Computed values

crystal & system & method & remark & result \\
\hline
Mo(110)/m-HfO$_{2}$(010)/Mo(110) (+5.6 O/nm²) & Hf atom (bonded to 6 O at 2.04 to 2.31 Å; 2.7 Å into the monoclinic HfO2(010) from the electrode's outer plane) in a stack & LAK ΔSCF on r2SCAN geometries & atoms' shifts narrowly missed their lab check; one small model of the interface; a final state screened by an electron from the metal, up to 1 eV under the poorly screened one; the oxide's binding energies are probably too high & Fermi-referenced Hf 4f binding energy of the solid minus the vacuum-referenced value for HfF$_{4}$ gas -8.96 eV \\
(001)-oriented monoclinic HfO$_{2}$ between (001)-oriented TaN electrodes & Hf atom (bonded to 4 O at 1.96 to 2.29 Å and 1 Ta at 3.16 Å; 3.0 Å into the monoclinic HfO2(001) from the electrode's outer plane) in a stack & LAK ΔSCF on r2SCAN geometries & atoms' shifts narrowly missed their lab check; one small model of the interface; the stack has a lower, rebuilt form; a final state screened by an electron from the metal, up to 1 eV under the poorly screened one; the oxide's binding energies are probably too high & Fermi-referenced Hf 4f binding energy of the solid minus the vacuum-referenced value for HfF$_{4}$ gas -8.50 eV \\
m-phase HfO$_{2}$(010) film between TiN(001) contacts & Hf atom (bonded to 5 O at 1.99 to 2.21 Å and 1 N at 2.17 Å; bonded to the added O; 2.2 Å into the monoclinic HfO2(010) from the electrode's outer plane) at interstitial O (2.1 Å into the monoclinic HfO2(010) from the electrode's outer plane) in a stack & LAK ΔSCF on r2SCAN geometries & atoms' shifts narrowly missed their lab check; one small model of the interface; the stack has a lower, rebuilt form; includes a wider rearrangement of the stack; atoms move off their sites; a final state screened by an electron from the metal, up to 1 eV under the poorly screened one; the oxide's binding energies are probably too high & Fermi-referenced Hf 4f binding energy of the solid minus the vacuum-referenced value for HfF$_{4}$ gas -8.66 eV \\
W(110)/m-HfO$_{2}$(010)/W(110) (+5.6 O/nm²) & Hf atom (bonded to 7 O at 2.02 to 2.22 Å; 3.3 Å into the monoclinic HfO2(010) from the electrode's outer plane) in a stack & PBEsol ΔSCF on r2SCAN geometries & atoms' shifts narrowly missed their lab check; one small model of the interface; a final state screened by an electron from the metal, up to 1 eV under the poorly screened one; the oxide's binding energies are probably too high & Fermi-referenced Hf 4f binding energy of the solid minus the vacuum-referenced value for HfF$_{4}$ gas -8.80 eV \\
monoclinic HfO2(010) between Pt(111) electrodes & Hf atom (bonded to 4 O at 1.97 to 2.12 Å and 2 Pt at 2.67 to 3.29 Å; 2.7 Å into the monoclinic HfO2(010) from the electrode's outer plane) in a stack & LAK ΔSCF on r2SCAN geometries & atoms' shifts narrowly missed their lab check; one small model of the interface; the oxide's binding energies are probably too high & Fermi-referenced Hf 4f binding energy of the solid minus the vacuum-referenced value for HfF$_{4}$ gas -9.05 eV \\
(001)-oriented monoclinic HfO$_{2}$ between (001)-oriented TaC electrodes & Hf atom (bonded to 5 O at 1.91 to 2.18 Å; 3.0 Å into the monoclinic HfO2(001) from the electrode's outer plane) in a stack & LAK ΔSCF on r2SCAN geometries & atoms' shifts narrowly missed their lab check; one small model of the interface; a final state screened by an electron from the metal, up to 1 eV under the poorly screened one; the oxide's binding energies are probably too high & Fermi-referenced Hf 4f binding energy of the solid minus the vacuum-referenced value for HfF$_{4}$ gas -8.37 eV \\
HfO$_{2}$ on Si(110) with an interfacial SiO$_{2}$ layer & mean line of the regular Hf atoms inside the amorphous HfO2 in a stack & r2SCAN ΔSCF on HSE06 geometries & one small model of the interface & difference of the Hf 4f binding energy from that of gaseous HfF4 (the solid's counted from the valence band maximum of Si, and the gas's from the vacuum level) -8.50 eV \\
o-phase HfO$_{2}$(100) on an amorphous Al$_{2}$O$_{3}$ layer & mean line of the regular Hf atoms inside the orthorhombic HfO2 in a stack & PBEsol ΔSCF on HSE06 geometries & one small model of the interface & difference of the Hf 4f binding energy from that of gaseous HfF4 (the solid's counted from the valence band maximum of orthorhombic HfO2, and the gas's from the vacuum level) -10.54 eV \\
Ti$_{3}$AlC(001)/a-HfO$_{2}$/Ti$_{3}$AlC(001) stack & Hf atom (bonded to 5 O at 2.01 to 2.27 Å and 1 Al at 3.02 Å; 2.6 Å into the amorphous HfO2 from the electrode's outer plane) in a stack & PBEsol ΔSCF on r2SCAN geometries & atoms' shifts narrowly missed their lab check; one small model of the interface; the stack's own moments are left out; a final state screened by an electron from the metal, up to 1 eV under the poorly screened one; the oxide's binding energies are probably too high & Fermi-referenced Hf 4f binding energy of the solid minus the vacuum-referenced value for HfF$_{4}$ gas -8.69 eV \\
monoclinic HfO$_{2}$(001) slab supported on non-crystalline SiO$_{2}$ & mean line of the regular Hf atoms inside the monoclinic HfO2 in a stack & r2SCAN ΔSCF on HSE06 geometries & one small model of the interface & difference of the Hf 4f binding energy from that of gaseous HfF4 (the solid's counted from the valence band maximum of monoclinic HfO2, and the gas's from the vacuum level) -10.85 eV \\